{"compound": "a-Si3N4 surface bearing 4.3 NH2 groups and 4.3 NH groups per nm²", "system": "(cyclopentadienyl)tris(dimethylamido)hafnium adsorbed on a full inhibitor layer of hexafluoroacetylacetone (enol) (bound by Hhfac + NH2* → C5HO2F6* + NH3; 1.7 per nm²), less one molecule per cell,, lateral cell area: 1.16 nm²", "method": "r2SCAN+rVV10", "remark": "one patch of a glass that a learned potential made; the slab has a lower form", "closest H···F contact, H of the molecule to F of an inhibitor [Å]": 2.43, "precursor Hf height above the top non-hydrogen atom of the undisturbed layer [Å]": 0.2, "Bader net charge of the adsorbate [e]": 0.03}
{"compound": "clean Cu(111) surface", "system": "tetrakis(dimethylamido)hafnium adsorbed on a full inhibitor layer of CF3COOH (bound by CF3COOH → C2O2F3* + ½ H2; 6.1 per nm²), lateral cell area: 1.48 nm²", "method": "r2SCAN+rVV10", "remark": "the adsorbed precursor is ionized, so this holds only at about one per cell", "closest H···F contact, H of the molecule to F of an inhibitor [Å]": 2.31, "precursor Hf height above the top non-hydrogen atom of the undisturbed layer [Å]": 3.5, "Bader net charge of the adsorbate [e]": 0.50}